Calculated properties

We ran rev-vdW-DF2 on the band of the Si-O stretch of OH bonded to Hf and Si (mixed with the torsion of OH bonded to Si; 2 modes per cell) at the reacting site before the step Hf-O-H* + Zr(NMe2)4 → Hf-O-Zr(NMe2)3* + HNMe2 (earlier: HfCl4 binds at O-H and loses Cl as HCl, then H2O replaces the grafted group's Cl with OH, releasing HCl (three times)) on α-cristobalite SiO2(101) with a single-silanol density of 4.9 nm⁻² (1.6 nm² supercell) (remark: not checked against measurements) and found that its integrated IR absorption intensity per cell, polarised along the surface normal is 41 km/mol.